Computed values

At the B2GP-PLYP-D3(BJ)//ωB97X-D3(BJ) level, dissociative electron capture by gaseous RuCl(OH) to give Ru(OH)⁻ and atomic chlorine (remark: not checked against measurements; a ground state's spin is unsure) shows a thermochemical threshold energy at 0 K of 3.20 eV.

At the detailed balance with unit sticking on rev-vdW-DF2 level, N2H4 adsorbed on N/Ti-terminated TiN(100) (remark: this method missed its lab check on binding energies) shows a log10 of the desorption rate constant in s⁻¹ (200 °C) of 6.3, a log10 of the desorption rate constant in s⁻¹ (300 °C) of 8.1 and a log10 of the desorption rate constant in s⁻¹ (400 °C) of 9.3.

At the DFT (r2SCAN) level, an O atom (bonded to 1 Ga and 2 Zn; 3.53 Å from the defect) at an O vacancy (charge 0; the missing O was bonded to 1 In, 1 Ga and 2 Zn; nearest metals Zn at 1.5 Å, Ga at 1.7 Å, In at 1.9 Å, Zn at 2.6 Å and Zn at 3.6 Å) in amorphous 2:1:2 indium-gallium-zinc oxide (remark: such values missed their lab check; a learned potential made the glass) shows a quadrupole coupling C_Q of ¹⁷O of 4.33 MHz and a field-gradient asymmetry η of 0.66.

At the r2SCAN-D4//ωB97X-D3(BJ) level, the gas-phase dissociative electron attachment e⁻ + HNsBu2 → CH3CH2CH(CH3)NHC(CH3)CH2CH3⁻ + H (parent molecule: di-sec-butylamine) (remark: not checked against measurements) shows a thermochemical threshold energy at 0 K of 3.67 eV.

At the dielectric-dependent range-separated hybrid r2SCAN level, substrate-free 1L 1T-SnS2 containing an intralayer C interstitial (remark: depends on the cell's size; the same atoms are lower as another defect; such values missed their lab check) shows a transition level above valence band (+1/0) of 2.15 eV, a transition level below conduction band (+1/0) of 1.43 eV, a transition level relative to the vacuum level (+1/0) of -5.88 eV, a transition level above valence band (0/-1) of 2.99 eV, a transition level below conduction band (0/-1) of 0.59 eV and a transition level relative to the vacuum level (0/-1) of -5.04 eV.

According to PBE0-D3(BJ)//ωB97X-D3(BJ), the gas-phase dissociative electron attachment e⁻ + BMe(NH2) → BMe + NH2⁻ (remark: not checked against measurements) has a thermochemical threshold energy at 0 K of 4.28 eV.

According to one-shot HSE06 on r2SCAN+rVV10 orbitals and geometries, a Pca2_1 HfO2 (011) slab in vacuum (5 cation layers) (uncapped clean surfaces, c-axis polar) (remark: this method missed its lab check; the k-mesh can miss a band edge) has an ionisation energy (from the bulk band edge, polarization's positive face) of 6.37 eV and an ionisation energy (from the bulk band edge, polarization's negative face) of 7.91 eV.

According to RPBE, a Si dangling bond (backed by two C and one N) near the interface of nitrided SiO2 on 4H-SiC(11-20) (0.6 Å into the 4H-SiC from interface 1, total charge 0, reaction: Si• + H2O → Si-OH + H) (remark: one path at one site in one model; an end point may not be fully relaxed; the path dips below its end; not checked against measurements) has an energy of the final state relative to the neutral dangling bond alone and H2O in the gas of 0.78 eV.

At the transition-state theory on RPBE//r2SCAN+rVV10 level, the reaction GeH3(g) + H* → GeH4(g) (abstraction by a radical) at a surface Ge atom on H-terminated Ge(111) (1.25 nm² supercell) (remark: r2SCAN+rVV10 missed its lab check on barriers) shows a log10 of the rate of crossing the barrier in s⁻¹ (from the gas at 1 Torr, per free site, 300 °C) of 1.5, a log10 of the rate of crossing the barrier in s⁻¹ (from the gas at 1 Torr, per free site, 400 °C) of 1.9 and a log10 of the rate of crossing the barrier in s⁻¹ (from the gas at 1 Torr, per free site, 500 °C) of 2.2.

At the ωB97M-V//ωB97X-D3(BJ) level, the gas-phase dissociation CuCl(NMe3)⁺ → CuCl + NMe3⁺ (remark: not checked against measurements; the double hybrid and the other functionals disagree) shows a dissociation energy at 0 K of 1.02 eV.

At the LAK level, the Ti site occupied by Al in a stack of amorphous Ta2O5 between two TiN(001) contacts with an extra 5.2 O per nm² (in the interfacial atomic layer of the electrode at interface 1, 5 N and 1 O nearest neighbours, areal density 8.6×10¹³ cm⁻²) (remark: one site in one model; not checked against measurements) shows a formation energy at the electrode's Fermi level (against fcc Al and hcp Ti) of 1.71 eV.

According to RPA@PBEsol//r2SCAN+rVV10, AlMe2Cl adsorbed on 4H-SiC(0001), with one OH on each top Si atom (non-dissociative adsorption, θ = 1.02 nm⁻²) (remark: not checked against measurements; an idealized termination; counts from the monomer, though the vapour can be largely dimers) has an adsorption energy (negative if bound) of -0.76 eV.